Calculated properties

r²SCAN gives YMgZnIn in F-43m a bulk modulus of 59 GPa. r²SCAN+rVV10 predicts that Cu2CrSe4 in I-42m has a bulk modulus of 32 GPa.